According to PBE0, cubic perovskite CsCaBr3 in Pm-3m (+0.5% uniaxial strain along [001]) has a calculated smallest direct gap of 6.678 eV.

According to HSE06+D3(BJ), ordered Al0.5In0.5SiS3 in Cm (+2.4% [100] uniaxial strain) has a calculated smallest direct gap of 2.472 eV, an energy relative to the unstrained cell of 1.479 meV/atom and a uniaxial stress, positive in tension of 0.922 GPa.